Computed values

the gas-phase reaction SiF3(StBu) → SiF3(SH) + Me2C=CH2 / transition-state theory on r2SCAN-D4//PBE0-D3(BJ) (remark: not checked against measurements) / log10 of the HPL rate constant k∞ in s⁻¹ at 200 °C: -3.6 / log10 of the HPL rate constant k∞ in s⁻¹ at 300 °C: -0.5 / log10 of the HPL rate constant k∞ in s⁻¹ at 400 °C: 1.7
gas-phase reaction Ti(vinyl)(OMe)3 → TiH(OMe)3 + C2H2 / transition-state theory on CCSD(T)//PBE0-D3(BJ) (remark: not checked against measurements) / log10 of the HPL rate constant k∞ in s⁻¹ at 200 °C: -9.4 / log10 of the HPL rate constant k∞ in s⁻¹ at 300 °C: -5.4 / log10 of the HPL rate constant k∞ in s⁻¹ at 400 °C: -2.5
gas-phase reaction Zr(NMe2)3(NiPr2) → Zr(NHiPr)(NMe2)3 + propene / transition-state theory on r2SCAN-D4//PBE0-D3(BJ) (remark: not checked against measurements) / log10 of the HPL rate constant k∞ in s⁻¹ at 200 °C: -16.8 / log10 of the HPL rate constant k∞ in s⁻¹ at 300 °C: -11.5 / log10 of the HPL rate constant k∞ in s⁻¹ at 400 °C: -7.8
gas-phase reaction BiH2I → BiH + HI / transition-state theory on PBE0-D3(BJ)//ωB97M-V (remark: not checked against measurements; the products need a change of spin) / log10 of the HPL rate constant k∞ in s⁻¹ at 200 °C: -0.3 / log10 of the HPL rate constant k∞ in s⁻¹ at 300 °C: 2.2 / log10 of the HPL rate constant k∞ in s⁻¹ at 400 °C: 4.0